- hexagonal delafossite CuScO2: r²SCAN Frohlich mass (hole) 6.4 m₀, me* (Fröhlich model) 1.1 m₀
- orthorhombic ZnScRhO4 (space group Imma, No. 74): r²SCAN Frohlich mass (hole) 2.0 m₀, me* (Fröhlich model) 0.60 m₀
- MgGeO3 ilmenite: r²SCAN Frohlich mass (hole) 4.0 m₀, me* (Fröhlich model) 0.36 m₀
- karrooite (MgTi2O5): r²SCAN Frohlich mass (hole) 1.8 m₀, me* (Fröhlich model) 2.6 m₀